Neutral Ga$_{Rh}$ (6-fold site) in rhodium gallium sulfide (Rh$_{5}$GaS$_{8}$) (space group F222, no. 22) (28-atom cell) was studied in HSE06 hybrid DFT, where its density of electronic states g(E) within roughly 0.4 eV on either side of the Fermi level equals 0.163 states/eV per atom.
A (1 1 0)-oriented surface of ZrCoNiSn intermetallic (space group F$\bar{4}$3m, no. 216) (11.0 Å film) was studied in MACE-MPA-0 (machine-learned potential), where its surface energy γ equals 1.36 J m-2.
Within MS2, a (1 0 0)-oriented surface of potassium platinum hydride (K$_{2}$PtH$_{4}$) (space group P4$_{2}$/mnm, no. 136) (13.9 Å film) is found to have an ionization potential of 4.67 eV.
Te$_{I}$ (site 3 of 4) in I (space group C2, no. 5) (1 in 24) was studied in TM (remark: doubtful: it includes the strain energy of another functional's geometry), where its substitution energy equals 0.72 eV.
Within DFT (PBEsol), potassium strontium tin bromide (K$_{2}$SrSnBr$_{6}$) (space group R3, no. 146) is found to have a calculated width of the largest electronic gap close to E$_{F}$ of 3.272 eV and a calculated energy separation between the highest filled and lowest empty states of 3.272 eV.
Zr$_{Hf}$ in HfVMn$_{4}$ intermetallic (space group F$\bar{4}$3m, no. 216) (1 in 4) was studied in r2SCAN meta-GGA (remark: doubtful), where its substitution energy equals 0.13 eV.
Vanadium on the Nb site in niobium molybdenum boride (NbMoB$_{2}$) (space group Amm2, no. 38) (1 in 7) was studied in r2SCAN meta-GGA, where its substitution energy equals 0.09 eV.
A (1 1 0)-oriented surface of Mg$_{2}$Sc$_{2}$Cu intermetallic (space group I4/mmm, no. 139) (9.2 Å film) was studied in PET-OMAD-S (machine-learned potential), where its surface energy γ equals 1.05 J m-2.